DFT results

formula	space group	case	functional	bulk modulus [GPa]
delafossite ScCuO2	R-3m, no. 166	-	vdW-DF-cx	145
Cu6BiSn	P-6m2, no. 187	-	DFT (PBEsol)	109
MnCoC2	Amm2	at 6 GPa	hybrid DFT (HSE06)	296
SiGe3N4O2	P1, no. 1	-	SevenNet-0 (machine-learned potential)	84
Sr3Ga	P4/mmm, no. 123	-	PET-OMat-S (machine-learned potential)	16
ThRhAs	F-43m, no. 216	-	MACE-MPA-0 (machine-learned potential)	137
LiSnNO	Pmmn, no. 59	-	DFT (PBEsol)	115
Ga2Al4AsBi5	P3m1, no. 156	-	PET-OMAD-S (machine-learned potential)	44